bare Cu(111), one impact of a neutral 25 eV F atom, incident along the normal, aimed at a point 0.1 Å from the highest Cu atom, on a line that passes 0.10 Å from Cu at the top and 1.36 Å from Cu 2.1 Å below the top, slab at 0 K
functional: r2SCAN molecular dynamics
remark: the pseudopotentials make the closest collision's repulsion too low; one trajectory, not a mean
deepest penetration of the fluorine projectile beneath the uppermost slab atom (negative if it stays above that atom): -1.01 Å
distance of closest approach between the projectile and any Cu atom: 1.08 Å
highest single-atom copper recoil energy in the target: 18.31 eV

p(2×2)-reconstructed clean Si(100) with buckled dimers, one impact of a neutral 5 eV F atom, incident along the normal, on a line that passes 1.79 Å from Si at the top and 0.84 Å from Si 1.4 Å below the top, slab at 0 K
functional: r2SCAN molecular dynamics
remark: one trajectory, not a mean
deepest penetration of the fluorine projectile beneath the uppermost slab atom (negative if it stays above that atom): 2.75 Å
distance of closest approach between the projectile and any Si atom: 1.45 Å